DFT results

ZrVN2 [P-6m2]
functional: TPSS
remark: doubtful
mean Fermi velocity: 2.971 10⁵ m/s

Mn2Fe3Ni3 [Pmm2]
functional: DFT-PBEsol
remark: doubtful
density: 8.932 g/cm³
mean distance to the nearest neighbour: 2.426 Å
lattice constant a: 2.450 Å
lattice constant b: 7.956 Å
lattice constant c: 4.325 Å
mean distance from the Ni site to its 12 nearest neighbours: 2.467 Å

HfTa2Nb3C6 [Cm], -1.5% isotropic strain within the (100) plane
functional: DFT-PBEsol
calculated band gap: 0.00 eV

LaScBr4Cl2 [Pm], -1.5% uniaxial strain along [001]
functional: DFT-PBEsol
remark: doubtful
hole mass (harmonic mean over directions): 1.521 m_e

NaS [Pm-3m], pressurized to 6 GPa
functional: PET-OMat-S (machine-learned potential)
enthalpy relative to the P63/mmc structure: 302.7 meV/atom

Ga3P2As [P3m1], cell parameters taken from Al3P2As
functional: GW (G₀W₀@LDA)
calculated smallest direct gap: 1.569 eV

TaWS4 [P-3m1]
functional: PBE+D3(BJ)
volume: 18.1 Å³/atom

Hg2STe [P4/mmm]
functional: CHGNet 0.3.0 (machine-learned potential)
remark: doubtful: it relaxed to a cell whose proportions differ from the given one's by over 8%
volume: 27.1 Å³/atom